Simulation summary

Compound & Symmetry & Theory & Result \\
\hline
UPu$_2$F$_8$ & C2/m, monoclinic & r2SCAN+U & magnetisation μ$_{0M}$ 0.81 T; spin polarization at E$_F$ 100 % \\
Hf3Co2 & Immm & r²SCAN & electronic density of states N(E$_F$) with SO coupling 0.95 per eV per atom; spin-orbit-corrected cohesive energy E$_{coh}$ 5.63 eV atom⁻¹ \\
C$_{14}$H$_{26}$N$_4$ & P$\bar{1}$, triclinic & r2SCAN+rVV10 & density-of-states mass of conduction electrons 4.0 mₑ; 300 K effective density of conduction-band states N$_C$ 2e+20 cm^-3; splitting between the lowest and second-lowest conduction bands 1.14 eV; valence-band hole effective mass 7.1 mₑ; effective hole mass for density of states calculations 5.8 mₑ; 300 K effective density of valence-band states N$_V$ 3.5e+20 cm^-3 \\
LaIr2P2 & P4/nmm & r²SCAN & average partial charge on lanthanum by Bader partitioning 1.60 e; average partial charge on iridium by Bader partitioning -0.57 e; average partial charge on phosphorus by Bader partitioning -0.22 e \\
Hf$_2$AsP & P6$_3$/mmc, hexagonal & r²SCAN & free-carrier plasma frequency 3.11 eV; rms band velocity at the Fermi level 5.51 ×10⁵ m/s; λ × ρ$_0$ 30.5 ×10⁻¹⁶ Ω m²; lowest free-carrier plasma energy 2.43 eV; maximum Drude plasma frequency 3.40 eV; product of resistivity and electron mean free path along the most favourable axis 26.3 ×10⁻¹⁶ Ω m² \\
BaAg$_2$HfF$_8$ & P2/m, monoclinic & r²SCAN & Ag 4d electron count per atom (filled states) 9.9; barycentre of the filled part of the Ag 4d band referenced to the valence band edge E$_v$ -0.96 eV; Ba 5p electron count per atom (filled states) 5.9; barycentre of the filled part of the Ba 5p band referenced to the valence band edge E$_v$ -10.83 eV; Hf 5d electron count per atom (filled states) 1.4; barycentre of the filled part of the Hf 5d band referenced to the valence band edge E$_v$ -5.49 eV \\
Y$_2$CuGa & P4/mmm, tetragonal & r²SCAN & Bader volume averaged over Y sites 16.9 Å3; Bader volume averaged over Cu sites 25.2 Å3; Bader volume averaged over Ga sites 28.8 Å3 \\
C$_{14}$H$_{16}$O$_2$ & P2$_1$, monoclinic & r2SCAN+rVV10 & shortest C–H distance 1.08 angstrom; shortest C–O distance 1.22 angstrom; smallest carbon–carbon separation d$_{min}$ 1.39 angstrom \\